At the HSE06 level, Ba2CuSi2O7 in P-421m, #113 shows a max. atomic spin moment ms of 0.783 μB. According to HSE06, VO2 in Cmcm, #63 has a max. atomic spin moment ms of 1.826 μB. At the HSE06 level, Sm2CrMoO8 in I-4m2 (+1.5% uniaxial strain along [001]) shows a max. atomic spin moment ms of 4.960 μB. At the LDA (VWN) level, GdBi2O4Cl in P4/mmm, #123 (-3% equibiaxial strain in (001), other strain components zero) shows a max. atomic spin moment ms of 6.893 μB. At the LDA level, FeIr2 in C2/m, #12 (parallel spins) shows a max. atomic spin moment ms of 1.124 μB. According to PBEsol, Ca2MnSe3 in Cmcm, #63 (opposite spins on successive (001) layers) has a max. atomic spin moment ms of 3.904 μB and an energy difference ΔE with respect to the ferromagnetically initialised state of -55.25 meV per Mn atom. At the HSE06+D3 level, C12H12Br2Cl2CuN2 in P-1, #2 (+3% equibiaxial strain in (001), other strain components zero) shows a max. atomic spin moment ms of 0.585 μB. According to PBEsol, Pd9NiAg2 in P4/mmm, #123 (remark: doubtful: the k-mesh, or the interpolation on it, may be too coarse) has a max. atomic spin moment ms of 0.815 μB.